Computed values

L12 CrNi3 was studied in DFT-r2SCAN, where its density of states within about 0.2 eV of the Fermi level equals 1.085 states/eV per atom, its mean Fermi velocity equals 2.022 10⁵ m/s, its spin polarisation near the Fermi level equals 72.72 % and its largest spin moment on one atom equals 2.665 μB. Within HISS, TiCoAl (space group I4mm) (-1.5% [001] uniaxial strain) is found to have a density of states within about 0.2 eV of the Fermi level of 0.533 states/eV per atom and a mean Fermi velocity of 3.250 10⁵ m/s. Within AM05, Sc6O (space group P-31m) (-4.5% [0001] uniaxial strain) is found to have a density of states within about 0.2 eV of the Fermi level of 1.353 states/eV per atom, an energy relative to the unstrained cell of 15.72 meV/atom and a uniaxial stress, positive in tension of -5.635 GPa. PtAu2 (space group Cmcm) was studied in rSCAN, where its density of states within about 0.2 eV of the Fermi level equals 0.335 states/eV per atom. Within DFT-r2SCAN, A15 Nb3Ge (space group Pm-3n) (-1.5% uniaxial strain along [110]) is found to have a density of states within about 0.2 eV of the Fermi level of 1.201 states/eV per atom and a uniaxial stress, positive in tension of -1.456 GPa. Within DFT-r2SCAN, MgLaNi2P2 (space group P-3m1) (-1.5% (11-20) biaxial strain) is found to have a density of states within about 0.2 eV of the Fermi level of 0.455 states/eV per atom, an energy relative to the unstrained cell of 4.796 meV/atom and a mean in-plane stress, positive in tension of -3.372 GPa. Pt4Pd3Si (space group I4/mmm) (+3.38% shear strain between [110] and [001]) was studied in TASK, where its density of states within about 0.2 eV of the Fermi level equals 0.910 states/eV per atom. Within DFT-HSE06, TiNbSi4 (space group F222) is found to have a density of states within about 0.2 eV of the Fermi level of 0.203 states/eV per atom. Hf2GaB6 (space group P6/mmm) was studied in TM, where its density of states within about 0.2 eV of the Fermi level equals 0.184 states/eV per atom. RhNiSi2 (space group P4mm) was studied in rMS-RPBEl, where its density of states within about 0.2 eV of the Fermi level equals 0.331 states/eV per atom and its mean Fermi velocity equals 5.192 10⁵ m/s. RuRh2Pt (space group I4/mmm) was studied in DFT-r2SCAN, where its density of states within about 0.2 eV of the Fermi level equals 1.089 states/eV per atom, its mean Fermi velocity equals 4.820 10⁵ m/s, its Drude plasma energy (mean over directions) equals 7.786 eV, its Drude plasma energy (in the basal plane) equals 8.312 eV, its Drude plasma energy (along c) equals 6.611 eV and its resistivity times mean free path, ρλ (mean over directions) equals 4.720 10⁻¹⁶ Ω m². Ti3Au (space group Cmcm) (on the lattice of Ti3Rh) was studied in optPBE-vdW, where its density of states within about 0.2 eV of the Fermi level equals 1.265 states/eV per atom. WNb3Si3Ge (space group Pm) was studied in HISS, where its density of states within about 0.2 eV of the Fermi level equals 0.345 states/eV per atom. L12 ZrRh3 (space group Pm-3m) (+2.4% (111) biaxial strain) was studied in DFT-HSE06, where its density of states within about 0.2 eV of the Fermi level equals 0.582 states/eV per atom, its mean Fermi velocity equals 6.025 10⁵ m/s, its energy relative to the unstrained cell equals 24.51 meV/atom and its mean in-plane stress, positive in tension equals 10.38 GPa. Y2ZrNiCu2Al3 (space group Amm2) was studied in vdW-DF3-opt2, where its density of states within about 0.2 eV of the Fermi level equals 0.784 states/eV per atom. Within DFT-PBEsol, BaCd3S4 (space group P4/mmm) (external pressure of 2 GPa) is found to have a density of states within about 0.2 eV of the Fermi level of 0.202 states/eV per atom. Within DFT (LDA), tetragonal molybdenum digermanide is found to have a density of states within about 0.2 eV of the Fermi level of 0.235 states/eV per atom and a mean Fermi velocity of 4.044 10⁵ m/s. omega-elemental iron (space group P6/mmm) was studied in BLYP, where its density of states within about 0.2 eV of the Fermi level equals 1.155 states/eV per atom, its mean Fermi velocity equals 2.659 10⁵ m/s, its spin polarisation near the Fermi level equals -48.04 % and its largest spin moment on one atom equals 2.587 μB. When Fe (γ, Fm-3m) is measured, the ordered moment is 0.7 μB (for Fe, neutron diffraction). Y2VAu3 (space group R-3m) was studied in DFT-r2SCAN, where its density of states within about 0.2 eV of the Fermi level equals 0.849 states/eV per atom, its spin polarisation near the Fermi level equals 4.97 % and its largest spin moment on one atom equals 2.787 μB. SrCr2Sb2 (space group P-3m1) was studied in MS-B86bl, where its density of states within about 0.2 eV of the Fermi level equals 0.307 states/eV per atom, its spin polarisation near the Fermi level equals 100 % and its largest spin moment on one atom equals 3.863 μB. Within LAK, Si4C3Ge (space group P-43m) (external pressure of 1.5 GPa) is found to have a density of states within about 0.2 eV of the Fermi level of 0.100 states/eV per atom. Within DFT-r2SCAN, TaWGeSi3 (space group P4mm) (+0.8% biaxial strain in the (100) plane) is found to have a density of states within about 0.2 eV of the Fermi level of 0.219 states/eV per atom, an energy relative to the unstrained cell of 2.087 meV/atom and a mean in-plane stress, positive in tension of 3.055 GPa. Within HSE03, IrPt (space group I41/amd) is found to have a density of states within about 0.2 eV of the Fermi level of 0.885 states/eV per atom and a mean Fermi velocity of 5.329 10⁵ m/s. Hf2Ge (space group I4/mcm) (+4.5% [100] uniaxial strain) was studied in WC (remark: doubtful), where its density of states within about 0.2 eV of the Fermi level equals 0.375 states/eV per atom.